First-principles data

Task: estimate the r2SCAN+rVV10 result for ZnAl2SeS3 (Pnma).
Answer: magnetic moment 0.00 μB/atom

Q: What does HSE06 give for Ga$_2$Ru$_3$Sb$_5$ (I$\bar{4}$3m, No. 217)?
A: The calculated least direct gap is 0.87 eV and the calculated band gap with spin-orbit coupling is 0.36 eV.